## GeHfN₂O in No. 8
PET-MAD-S 1.6+D3(BJ) (machine-learned potential) results
lowest Γ-point phonon frequency excluding acoustic modes (imaginary reported as negative): 56.88 1/cm

## Pt7Ag in Fm-3m
EAM (force field) results
lowest Γ-point phonon frequency excluding acoustic modes (imaginary reported as negative): 68.96 1/cm

## Mg-Y-Co compound Mg₂YCo₂ in No. 139
MACE-MPA-0 (machine-learned potential) results
lowest Γ-point phonon frequency excluding acoustic modes (imaginary reported as negative): 103.4 1/cm

## Rb2KTeH in P4/mmm
SG4 results
lowest Γ-point phonon frequency excluding acoustic modes (imaginary reported as negative): 42.43 1/cm
one-third of the trace of the high-frequency dielectric tensor: 4.046
zero-frequency electronic refractive index (directional average): 2.011
optical anisotropy Δn (n_e − n_o): -0.014